DFT results

r²SCAN run on tetragonal RuAl2(001) surface [I4/mmm], film thickness 4.2 Å finished: surface formation energy = 1.83 J/m2